Calculated properties

Rb2Ti2O5 (space group C2/m) was studied in r²SCAN+U, where its density equals 3.84 g cm⁻³ and its energy relative to competing phases equals -8 meV per atom.
Within r2SCAN meta-GGA, Ta54O (space group P4/mmm, #123) (spin-unpolarized) is found to have a cell volume per atom of 18 Å3/atom.
thortveitite-type In2Ge2O7 (space group C2/m) was studied in G0W0 from r²SCAN, where its calculated smallest vertical QP gap minus fundamental QP gap (G₀W₀ without e–h interaction) equals 0.00 eV.
Within HSE06 hybrid DFT, thortveitite-type In2Si2O7 (carriers: electrons) (remark: or more) is found to have a minimum same-k energy spacing from the lowest conduction band to the next near the conduction band minimum in HSE06 of 3 eV.
K2NaGaAs2 (space group Ibam) was studied in r²SCAN+rVV10, where its density equals 3.32 g cm⁻³, its energy relative to competing phases equals -49 meV per atom and its E_coh per atom equals 2.67 eV/atom. When K2NaGaAs2 (Ibam) is measured, the density is 3.25 g/cm³ (X-ray density).
Within r2SCAN meta-GGA, the neutral Pt vacancy in ScPt8 (space group I4/mmm, #139) is found to have a total magnetic moment change ΔM upon vacancy formation of 0.00 Bohr magnetons.
Within r²SCAN+rVV10, In4GeAs2S (space group I-4) is found to have a formation energy from the elements of -0.3 eV/atom.
Within r2SCAN meta-GGA, ScCo2Si2 (space group I4/mmm) is found to have a density of 5.43 g cm⁻³, an energy relative to competing phases of -58 meV per atom, an E_coh per atom of 5.28 eV/atom and a density of states at the Fermi energy of 0.42 per eV per atom.
V2O3 (111) (space group Ibca, #73) was studied in r²SCAN+U (remark: with the H2O split), where its adsorption energy E_ads of H2O on a surface metal or metalloid cation equals -1.20 eV and its relative energy of adsorption ΔEad(H2O) − ΔEad(NH3) at a surface metal or metalloid ion equals -0.10 eV.
Within r²SCAN, against HSE06's band edges, the Zn interstitial in eulytite (Bi4Si3O12) is found to have a donor ionization energy of 2.35 eV and an ionisation energy of the defect's deepest level with respect to the closer band edge of 2.35 eV.
YRu2RhB2 (010) (space group Cmmm, #65) was studied in r2SCAN meta-GGA, where its work function φ equals 3.4 eV.
Ca10AlTi8NbSi10O50 (space group P-1) was studied in r²SCAN+U, where its bulk modulus B0 equals 135 GPa.